Computed values

[HSE06-D3(BJ)//r²SCAN+rVV10] otherwise H-saturated Si(110), reaction NH3(g) → NH2* + H* (dissociative adsorption) at two bonded surface atoms (bare Si and bare Si), surface supercell of 1.25 nm² (remark: not checked against measurements): adsorption energy before reaction (negative if bound) = -1.59 eV, reaction energy (from the separated reactants to the product) = -2.40 eV
[HSE06-D3(BJ)//r²SCAN+rVV10] α-cristobalite SiO2(101) with 4.9 single silanols per nm², etch step (*O)3Si(SH) + HCl(g) → (*O)3SiCl + H2S(g) (HCl replacing SH), 1.63 nm² cell (remark: not checked against measurements): adsorption energy before reaction (negative if bound) = -0.37 eV, reaction energy (from the separated reactants to the separated products) = -0.23 eV, reaction energy (from the separated reactants to the adsorbed products, before desorption) = -0.70 eV, desorption energy of the gaseous product = 0.47 eV
[rev-vdW-DF2//r²SCAN+rVV10] otherwise H-passivated Si(001)-2×1 surface, reaction SiH3Cl(g) → SiH2Cl* + H* (dissociative adsorption; SiH2Cl goes to the Ge atom and H to the Si atom) at the two atoms of one dimer (bare Si and bare Ge), surface supercell of 2.36 nm² (remark: not checked against measurements): adsorption energy before reaction (negative if bound) = -0.40 eV, reaction energy (from the separated reactants to the product) = -1.91 eV